Computed values

At the r2SCAN+rVV10 level, a surface Ti atom (bonded to 5 N, and to F of the adsorbate; 0.2 Å above the adsorbate-free surface's top heavy atom) beside the adsorbed product of the step MoF6 → MoF5* + F* on bare (100) face of TiN (adsorbed at a surface density of 0.86 × 10¹⁴ per cm²) (remark: the program warned about the relaxation's electronic state; may be in another magnetic state; the product may have lower forms) shows a shortest Ti–N bond length of 2.11 Å, a maximum bond distance r_max(Ti–N) of 2.31 Å and a substrate–adsorbate bond distance d(Ti–F) of 1.78 Å.